| formula | symmetry | method | remark | result |
|---|---|---|---|---|
| Cs2CdCl3I | I4mm | PBEsol | doubtful: two programs disagree under PBEsol | directional harmonic mean hole mass ⟨1/mh*⟩⁻¹ 3.024 m_e |
| CdTl2SiSe4 | I-42m | r2SCAN | - | directional harmonic mean hole mass ⟨1/mh*⟩⁻¹ 0.705 m_e |
| LaCuSnS3 | P2_1/m | PBEsol | - | directional harmonic mean hole mass ⟨1/mh*⟩⁻¹ 0.775 m_e; arithmetic mean of the Voigt and Reuss shear moduli 16.06 GPa; isotropic Young's modulus in the Voigt–Reuss–Hill (VRH) scheme 41.97 GPa; Poisson's ratio (Hill) 0.307; polycrystalline longitudinal sound velocity 3.370 km s⁻¹ |
| RbSnH2 | C2 | r²SCAN+SOC | doubtful | directional harmonic mean hole mass ⟨1/mh*⟩⁻¹ 1.348 m_e |
| InGa3AlSb5 | R3m | AK13 | - | directional harmonic mean hole mass ⟨1/mh*⟩⁻¹ 0.114 m_e |
| HgZn3S2Se2 | Amm2 | WC | - | directional harmonic mean hole mass ⟨1/mh*⟩⁻¹ 0.168 m_e |
| Cd2Zn2SeTe3 | P-4m2 | LDA | - | directional harmonic mean hole mass ⟨1/mh*⟩⁻¹ 0.145 m_e; arithmetic mean of the Voigt and Reuss shear moduli 19.64 GPa; isotropic Young's modulus in the Voigt–Reuss–Hill (VRH) scheme 52.47 GPa; second-order elastic constant C11 84.68 GPa; second-order elastic constant C12 29.61 GPa |
| CsAcSSe | R3m | LAK | doubtful | directional harmonic mean hole mass ⟨1/mh*⟩⁻¹ 1.084 m_e |